Computed values

SnMgO<sub>2</sub> (tin magnesium oxide) in P4mm, tetragonal
functional: rVV10
volume per atom: 18 Å³/atom

SnGeSSe in Pm, +1% biaxial strain in the (001) plane
functional: rev-vdW-DF2
effective mass of electrons: 0.36 m_0

LiInO2 in R-3m
functional: PBEsol
effective mass of electrons: 0.32 m_0

SnZrTiS6, sheet
functional: HSE06
calculated bandgap: 1.3 eV

SnCdZn<sub>2</sub>O<sub>4</sub> (tin cadmium zinc oxide) in P3m1, trigonal
functional: PBE
remark: doubtful
electronic DOS in a window of about ±0.2 eV centered on the Fermi energy: 0.055 states/eV per atom

Ga<sub>3</sub>P<sub>2</sub>As in Cm, monoclinic, Imm2-ordered
functional: GFN1-xTB (tight binding)
volume per atom: 23 Å³/atom

Al2SeS in P-6m2, at 2 GPa
functional: PBE+D3(BJ)
remark: without LO-TO splitting
maximum zone-center phonon frequency (no LO-TO splitting): 497 cm⁻¹

NaBa<sub>3</sub>BiO<sub>6</sub> (sodium barium bismuth oxide) in R-3c, rhombohedral, ε_[1-100] = -1%, uniaxial
functional: LDA
lattice parameter c: 12.03 Å
D<sub>calc</sub>: 6.716 g/cm3
avg. NN distance r<sub>NN</sub>: 2.281 Å
minimum first-shell distance around Na: 2.450 Å
longest Na–X distance (X = first-shell neighbor): 2.467 Å
average Poisson strain: 0.310 %

PbCdSeTe in R3m, rhombohedral
functional: LDA
volume per atom: 27 Å³/atom

Ta<sub>2</sub>WMoS<sub>8</sub> (tantalum tungsten molybdenum sulfide) in Pmm2, orthorhombic, -2% (010) biaxial strain
functional: r2SCAN+D3(BJ)
volume per atom: 18 Å³/atom

Ga<sub>4</sub>NAs<sub>3</sub> in Cmmm, orthorhombic, at 4 gigapascals
functional: PBE
longest Ga–X distance (X = first-shell neighbor): 2.778 Å
volumetric change: -5.350 %

LiBiSe<sub>2</sub> (lithium bismuth selenide) in R-3m, rhombohedral
functional: MACE-MPA-0 (machine-learned potential)
volume per atom: 25 Å³/atom

SnMoS<sub>4</sub> (tin molybdenum sulfide) in P2/m, monoclinic
functional: rev-vdW-DF2
ΔE<sub>f</sub>: -0.5 eV per atom

AlNbO4 in P-4m2
functional: r2SCAN
ΔE<sub>f</sub>: -2.9 eV per atom

W2MoO9 in Cmmm, -2.25% uniaxial strain along [010], other dimensions held
functional: PBEsol
strain-induced change in total energy: 9.587 meV/atom
uniaxial stress (+ tensile, − compressive): -8.755 GPa

TiSi<sub>3</sub>O<sub>8</sub> in P2/m, monoclinic
functional: PBE
ΔE<sub>f</sub>: -2.7 eV per atom

La<sub>3</sub>Mg intermetallic in Pm-3m, cubic
functional: r2SCAN
B<sub>0</sub>: 30 GPa

hexagonal InGaO<sub>3</sub> in P6<sub>3</sub>/mmc, hexagonal, ε_[0001] = -1.5%, uniaxial
functional: PBEsol
lowest optical-branch frequency at the BZ center (negative for an imaginary mode): 83.38 cm⁻¹
⟨ε<sub>∞</sub>⟩: 4.523
n<sub>avg</sub> (long-wavelength limit, mean over directions): 2.127

HfSn<sub>3</sub>S<sub>8</sub> (hafnium tin sulfide), two-dimensional (2D) nanosheet, under an in-plane biaxial strain of +2%
functional: PBEsol
avg. NN distance r<sub>NN</sub>: 2.573 Å
height difference Δz between the highest and lowest atoms: 2.886 Å
minimum first-shell distance around Hf: 2.568 Å
longest Hf–X distance (X = first-shell neighbor): 2.568 Å

Ni<sub>4</sub>SiGe<sub>3</sub> in Pm, monoclinic, at 6 gigapascals
functional: PBEsol
lattice parameter along the a axis: 5.193 Å
lattice parameter b: 3.409 Å
lattice parameter c: 5.582 Å
D<sub>calc</sub>: 8.077 g/cm3
avg. NN distance r<sub>NN</sub>: 2.290 Å

AgCu5Sn2 in Pm
functional: PET-MAD-S 1.6 (machine-learned potential)
Hill shear modulus: 34.02 GPa
aggregate Young's modulus Y (VRH): 92.29 GPa

tungsten(IV) sulfide, two-dimensional (2D) nanosheet, under an in-plane biaxial strain of +1.5%
functional: revPBE
electron affinity (EA): 4.0 eV

Sr2FeMnO6 in Fm-3m
functional: LDA
net magnetic moment μ: 0.6 μB/atom

Co2NiAg in R3m
functional: r2SCAN
electronic DOS in a window of about ±0.2 eV centered on the Fermi energy: 0.843 states/eV per atom
⟨v<sub>F</sub>⟩: 3.490 10⁵ m/s
spin polarization near E<sub>F</sub>: -68.88 %
max. atomic spin moment m<sub>s</sub>: 1.923 μ_B